DFT results

- clean rutile TiO₂(110) slab, ordered monolayer of the carboxylic acid C13H23F3O2 (R-COOH → RCOO* + H*, R = 12,12,12-trifluorododecyl, H* on a surface anion), 3.49 molecules per nm², 2 per cell: optB88-vdW on rev-vdW-DF2 geometries (remark: not checked against measurements; sensitive to the slab's thickness) reaction energy per molecule relative to the uncoated surface and gas-phase molecules (negative = favorable) -3.07 eV
- bare tetragonal W2N(001), of the β-Mo2N type, ordered monolayer of the thiol C10H5F17S (R-SH → RS* + ½ H2, R = 1H,1H,2H,2H-perfluorodecyl), 2.18 molecules per nm², 2 per cell: rev-vdW-DF2 (remark: not checked against measurements; the uncoated surface has a lower, rebuilt form) reaction energy per molecule relative to the uncoated surface and gas-phase molecules (negative = favorable) -2.85 eV, ΔE_rxn per unit area (vs uncoated surface + gas, negative if exothermic) -6.2 eV/nm²
- bare monoclinic HfO2(001), ordered monolayer of the phosphonic acid C6H6F9O3P (R-PO(OH)2 → RPO3H* + H*, R = 1H,1H,2H,2H-perfluorohexyl, H* on a surface anion), 3.79 molecules per nm², 1 per cell: optB88-vdW on rev-vdW-DF2 geometries (remark: not checked against measurements; the surface may rebuild to a lower form) reaction energy per molecule relative to the uncoated surface and gas-phase molecules (negative = favorable) -4.31 eV
- H-saturated diamond(111) with a single H bonded to each surface C atom, ordered monolayer of the alkene C12H7F17 (C-H* + R-CH=CH2 → C-CH2CH2R*, R = 1H,1H,2H,2H-perfluorodecyl), 3.65 molecules per nm², 2 per cell: rev-vdW-DF2 (remark: not checked against measurements) reaction energy per molecule relative to the uncoated surface and gas-phase molecules (negative = favorable) -0.90 eV, ΔE_rxn per unit area (vs uncoated surface + gas, negative if exothermic) -3.3 eV/nm²
- uncoated AlN(10-10) substrate, ordered monolayer of the amine C4H11N (R-NH2 → RNH2*, R = butyl), 2.59 molecules per nm², 2 per cell: BEEF-vdW on rev-vdW-DF2 geometries (remark: not checked against measurements; protons moved, so the layer isn't quite the equation's product) reaction energy per molecule relative to the uncoated surface and gas-phase molecules (negative = favorable) -2.54 eV
- uncoated TiN(100) substrate, ordered monolayer of the thiol C11H25NS (R-SH → RS* + ½ H2, R = 11-aminoundecyl), 3.2 molecules per nm², 2 per cell: BEEF-vdW on rev-vdW-DF2 geometries (remark: not checked against measurements) reaction energy per molecule relative to the uncoated surface and gas-phase molecules (negative = favorable) -1.64 eV, bare-substrate work function 3.14 eV
- bare WC(0001), ending in W, ordered monolayer of the phosphonic acid C8H19O3P (R-PO(OH)2 → RPO3H* + ½ H2, R = octyl), 4.55 molecules per nm², 1 per cell: r2SCAN+rVV10 on rev-vdW-DF2 geometries (remark: not checked against measurements) reaction energy per molecule relative to the uncoated surface and gas-phase molecules (negative = favorable) -3.60 eV, bare-substrate work function 5.15 eV
- bare Pt(111), ordered monolayer of the carboxylic acid C13H23F3O2 (R-COOH → RCOO* + ½ H2, R = 12,12,12-trifluorododecyl), 5 molecules per nm², 1 per cell: r2SCAN+rVV10 on rev-vdW-DF2 geometries (remark: not checked against measurements) reaction energy per molecule relative to the uncoated surface and gas-phase molecules (negative = favorable) -1.37 eV, bare-substrate work function 5.84 eV
- bare Cu(110) surface, ordered monolayer of the thiol C4H10S (R-SH → RS* + ½ H2, R = butyl), 4.46 molecules per nm², 2 per cell: r2SCAN+rVV10 on rev-vdW-DF2 geometries (remark: not checked against measurements; without the metal adatoms that real thiolates bind; a thicker slab binds a little more weakly) reaction energy per molecule relative to the uncoated surface and gas-phase molecules (negative = favorable) -2.03 eV
- clean monoclinic ZrO₂(-111), ordered monolayer of the alcohol C8H18O (R-OH → RO* + H*, R = octyl, H* on a surface anion), 4.51 molecules per nm², 2 per cell: BEEF-vdW on rev-vdW-DF2 geometries (remark: not checked against measurements; protons moved, so the layer isn't quite the equation's product) reaction energy per molecule relative to the uncoated surface and gas-phase molecules (negative = favorable) -1.26 eV
- bare RuO2(110), ordered monolayer of the alcohol C12H26O (R-OH → RO* + H*, R = dodecyl, H* on a surface anion), 5.1 molecules per nm², 2 per cell: r2SCAN+rVV10 on rev-vdW-DF2 geometries (remark: not checked against measurements; r2SCAN+rVV10's magnetism here may be an artefact; protons moved, so the layer isn't quite the equation's product; without spin, though the layer may be magnetic) reaction energy per molecule relative to the uncoated surface and gas-phase molecules (negative = favorable) -2.46 eV
- uncoated beta-Ga₂O₃(010), ordered monolayer of the thiol C8H18S (R-SH → RS* + H*, R = octyl, H* on a surface anion), 1.46 molecules per nm², 1 per cell: rev-vdW-DF2 (remark: not checked against measurements; the uncoated surface has a lower, rebuilt form) reaction energy per molecule relative to the uncoated surface and gas-phase molecules (negative = favorable) -3.41 eV, ΔE_rxn per unit area (vs uncoated surface + gas, negative if exothermic) -5.0 eV/nm²
- bare tetragonal SrTiO3(001), TiO2-ended, ordered monolayer of the sulfonic acid C8H18O3S (R-SO3H → RSO3* + H*, R = octyl, H* on a surface anion), 2.2 molecules per nm², 2 per cell: optB88-vdW on rev-vdW-DF2 geometries (remark: not checked against measurements) reaction energy per molecule relative to the uncoated surface and gas-phase molecules (negative = favorable) -3.62 eV
- bare Ni(111) surface, ordered monolayer of the carboxylic acid C13H23F3O2 (R-COOH → RCOO* + ½ H2, R = 12,12,12-trifluorododecyl), 4.81 molecules per nm², 1 per cell: optB88-vdW on rev-vdW-DF2 geometries (remark: not checked against measurements) reaction energy per molecule relative to the uncoated surface and gas-phase molecules (negative = favorable) -2.33 eV
- bare Ir(111) surface, ordered monolayer of the sulfonic acid C6H6O3S (R-SO3H → RSO3* + ½ H2, R = phenyl), 4.49 molecules per nm², 2 per cell: optB88-vdW on rev-vdW-DF2 geometries (remark: not checked against measurements; a thicker slab probably binds a little more strongly) reaction energy per molecule relative to the uncoated surface and gas-phase molecules (negative = favorable) -1.36 eV
- bare CoSi2(111), ending in a Si-Co-Si trilayer, ordered monolayer of the amine C4H11N (R-NH2 → RNH2*, R = butyl), 3.28 molecules per nm², 2 per cell: BEEF-vdW on rev-vdW-DF2 geometries (remark: not checked against measurements; not every molecule is bonded to the surface) reaction energy per molecule relative to the uncoated surface and gas-phase molecules (negative = favorable) -0.89 eV
- uncoated RuAl(110) substrate, ordered monolayer of the carboxylic acid C7H5F9O2 (R-COOH → RCOO* + ½ H2, R = 1H,1H,2H,2H-perfluorohexyl), 2.66 molecules per nm², 1 per cell: BEEF-vdW on rev-vdW-DF2 geometries (remark: not checked against measurements; r2SCAN+rVV10's magnetism here may be an artefact) reaction energy per molecule relative to the uncoated surface and gas-phase molecules (negative = favorable) -1.37 eV, bare-substrate work function 4.91 eV
- uncoated MgO(100) substrate, ordered monolayer of the carboxylic acid C13H26O2 (R-COOH → RCOO* + H*, R = dodecyl, H* on a surface anion), 3.79 molecules per nm², 1 per cell: BEEF-vdW on rev-vdW-DF2 geometries (remark: not checked against measurements) reaction energy per molecule relative to the uncoated surface and gas-phase molecules (negative = favorable) -1.99 eV
- bare α-Al2O3(0001), ordered monolayer of the carboxylic acid C7H5F9O2 (R-COOH → RCOO* + H*, R = 1H,1H,2H,2H-perfluorohexyl, H* on a surface anion), 2.56 molecules per nm², 1 per cell: BEEF-vdW on rev-vdW-DF2 geometries (remark: not checked against measurements; includes a rearrangement of the surface) reaction energy per molecule relative to the uncoated surface and gas-phase molecules (negative = favorable) -2.58 eV
- bare Au(111) surface, ordered monolayer of the amine C12H27N (R-NH2 → RNH2*, R = dodecyl), 5.49 molecules per nm², 2 per cell: rev-vdW-DF2 (remark: not checked against measurements; without the herringbone reconstruction; not every molecule is bonded to the surface) reaction energy per molecule relative to the uncoated surface and gas-phase molecules (negative = favorable) -1.56 eV, ΔE_rxn per unit area (vs uncoated surface + gas, negative if exothermic) -8.6 eV/nm²
- theta-TaN(0001) terminated by Ta, ordered monolayer of the thiol C12H26S (R-SH → RS* + ½ H2, R = dodecyl), 5.38 molecules per nm², 2 per cell: r2SCAN+rVV10 on rev-vdW-DF2 geometries (remark: not checked against measurements; the uncoated surface has a lower, rebuilt form) reaction energy per molecule relative to the uncoated surface and gas-phase molecules (negative = favorable) -3.79 eV
- bare ZrN(100), ordered monolayer of the phosphonic acid C4H11O3P (R-PO(OH)2 → RPO3H* + ½ H2, R = butyl), 4.77 molecules per nm², 1 per cell: rev-vdW-DF2 (remark: not checked against measurements) reaction energy per molecule relative to the uncoated surface and gas-phase molecules (negative = favorable) -4.12 eV, ΔE_rxn per unit area (vs uncoated surface + gas, negative if exothermic) -19.7 eV/nm², bare-substrate work function 2.73 eV
- bare Ta(110) surface, ordered monolayer of the sulfonic acid C4H10O3S (R-SO3H → RSO3* + ½ H2, R = butyl), 5.21 molecules per nm², 2 per cell: optB88-vdW on rev-vdW-DF2 geometries (remark: not checked against measurements) reaction energy per molecule relative to the uncoated surface and gas-phase molecules (negative = favorable) -2.93 eV
- bare GaN(10-10), ordered monolayer of the thiol C12H10S (R-SH → RS* + H*, R = biphenyl-4-yl, H* on a surface anion), 2.43 molecules per nm², 2 per cell: rev-vdW-DF2 (remark: not checked against measurements) reaction energy per molecule relative to the uncoated surface and gas-phase molecules (negative = favorable) -3.45 eV, ΔE_rxn per unit area (vs uncoated surface + gas, negative if exothermic) -8.4 eV/nm²